Ba$_4$O$_{10}$Ti$_3$ in Cmce, No. 64, uniaxial strain ε = -1.2% along [010]; GGA-PBEsol; unit cell dimension a 5.638 Å; lattice constant b 5.568 Å; c-axis length 29.19 Å; calculated density 6.183 g/cm³; mean nearest-neighbor separation 2.144 Å; d$_{min}$(Ba–first shell) 2.723 Å
InAlO2 in P63/mmc; GGA-PBEsol; unit cell dimension a 2.898 Å; c-axis length 12.87 Å; calculated density 6.165 g/cm³; mean nearest-neighbor separation 2.011 Å
Li2TaNbO6 in R3; GGA-PBEsol; unit cell dimension a 5.138 Å; c-axis length 13.79 Å; calculated density 6.062 g/cm³; mean nearest-neighbor separation 1.932 Å
CoNi$_4$Si$_{10}$ in C2/m, No. 12, biaxial ε$_∥$ = -0.5%, (001) plane; GGA-PBEsol; unit cell dimension a 12.53 Å; lattice constant b 3.783 Å; c-axis length 9.281 Å; calculated density 4.975 g/cm³; mean nearest-neighbor separation 2.304 Å; d$_{min}$(Ni–first shell) 2.308 Å
PdNiGe in P4/nmm, -1.5% biaxial strain in the (001) plane; GGA-PBEsol; unit cell dimension a 3.532 Å; c-axis length 6.300 Å; calculated density 10.04 g/cm³; mean nearest-neighbor separation 2.389 Å; d$_{min}$(Pd–first shell) 2.463 Å; maximum distance from Pd to its first-shell neighbors 3.040 Å [lab value: unstrained PdNiGe (PbFCl type, P4/nmm): a = 3.595, c = 6.272 Å (X-ray diffraction), density = 9.74 g/cm³ (X-ray density, X-ray diffraction)]
AuCl$_6$Cs$_2$Mn in P$\bar{3}$m1, No. 164, P = 6 GPa; GGA-PBE; unit cell dimension a 6.821 Å; c-axis length 5.954 Å; calculated density 5.055 g/cm³; mean nearest-neighbor separation 2.653 Å; d$_{min}$(Au–first shell) 2.620 Å; maximum distance from Au to its first-shell neighbors 2.620 Å
HfZr4N5 in R-3m, +3% uniaxial strain along [0001]; GGA-PBE; unit cell dimension a 3.210 Å; c-axis length 41.01 Å; calculated density 8.350 g/cm³; mean nearest-neighbor separation 2.291 Å; d$_{min}$(Hf–first shell) 2.263 Å; maximum distance from Hf to its first-shell neighbors 2.263 Å
PbS$_2$Zn in P4mm, No. 99, P = 3 GPa; rev-vdW-DF2; unit cell dimension a 4.796 Å; c-axis length 3.705 Å; calculated density 6.560 g/cm³; mean nearest-neighbor separation 2.556 Å; d$_{min}$(Pb–first shell) 3.030 Å; maximum distance from Pb to its first-shell neighbors 3.031 Å